Calculations on AlAuPd in P-1 with DFT-r2SCAN yield a distance between the nearest gold and aluminum atoms of 2.57 Å and a distance between the nearest palladium and aluminum atoms of 2.58 Å.

Calculations on Sc8RhZn2 in C2/m with DFT-r2SCAN yield a distance between the nearest scandium and rhodium atoms of 2.65 Å and a distance between the nearest scandium and zinc atoms of 2.67 Å.

Calculations on Sm2Si2O7 in P2_1/c with DFT-r2SCAN yield a distance between the nearest silicon and oxygen atoms of 1.60 Å and a distance between the nearest samarium and oxygen atoms of 2.30 Å.

With r²SCAN+U, we obtain for Mn4O7F in Pc a distance between the nearest manganese and oxygen atoms of 1.83 Å and a distance between the nearest manganese and fluorine atoms of 1.95 Å.

With DFT-r2SCAN, we obtain for Pd4Ca2Ge3Si in P-4m2 a distance between the nearest palladium and germanium atoms of 2.48 Å, a distance between the nearest palladium and silicon atoms of 2.48 Å and a distance between the nearest calcium and palladium atoms of 3.24 Å.

Calculations on Ag9InAl2 in P4/mmm with DFT-r2SCAN yield a minimum Ag–Ag interatomic distance of 2.85 Å, a distance between the nearest silver and aluminum atoms of 2.85 Å and a distance between the nearest silver and indium atoms of 2.91 Å.

Calculations on SnInLi2 in Pmmn with DFT-r2SCAN yield a distance between the nearest lithium and tin atoms of 2.95 Å and a distance between the nearest lithium and indium atoms of 2.99 Å.

Calculations on La4Sr2As3N2 in I4/mmm with r²SCAN+rVV10 yield a distance between the nearest lanthanum and nitrogen atoms of 2.46 Å, a distance between the nearest strontium and nitrogen atoms of 2.52 Å, a distance between the nearest strontium and arsenic atoms of 3.17 Å and a distance between the nearest lanthanum and arsenic atoms of 3.20 Å.

With r²SCAN+U, we obtain for kanonaite (AlMnSiO5) a distance between the nearest silicon and oxygen atoms of 1.62 Å, a distance between the nearest aluminum and oxygen atoms of 1.80 Å and a distance between the nearest manganese and oxygen atoms of 1.87 Å.

Calculations on PuLaS3 in Pnma with DFT-r2SCAN yield a distance between the nearest plutonium and sulfur atoms of 2.82 Å and a distance between the nearest lanthanum and sulfur atoms of 2.87 Å.

With DFT-r2SCAN, we obtain for BiAg5S6 in C2/m a distance between the nearest silver and sulfur atoms of 2.49 Å and a distance between the nearest bismuth and sulfur atoms of 2.77 Å.

Calculations on PtIrLaP2 in P4/nmm with DFT-r2SCAN yield a distance between the nearest iridium and phosphorus atoms of 2.38 Å, a distance between the nearest platinum and phosphorus atoms of 2.53 Å and a distance between the nearest lanthanum and phosphorus atoms of 3.16 Å.

Calculations on NpMnBa2S5 in Cmc2_1 with r²SCAN+rVV10 yield a distance between the nearest manganese and sulfur atoms of 2.32 Å, a distance between the nearest neptunium and sulfur atoms of 2.62 Å and a distance between the nearest barium and sulfur atoms of 3.06 Å.

Calculations on PdMnTeO6 in P-31c with r²SCAN+U yield a distance between the nearest tellurium and oxygen atoms of 1.94 Å, a distance between the nearest palladium and oxygen atoms of 2.00 Å and a distance between the nearest manganese and oxygen atoms of 2.20 Å.

Calculations on CsCl-type ThSe with DFT-r2SCAN yield a distance between the nearest thorium and selenium atoms of 3.17 Å.

With r²SCAN+rVV10, we obtain for Ag2Te3 in Immm a distance between the nearest silver and tellurium atoms of 2.76 Å.